DFT results

With r2SCAN+rVV10, we obtain for the reaction O-H* + B(OEt)3 → O-B(OEt)2* + EtOH (first ligand exchange) on α-cristobalite SiO2(101) with 4.9 single silanols per nm² (1.63 nm² cell) a net Bader charge of the reacting B atom at the saddle point of 2.44 e.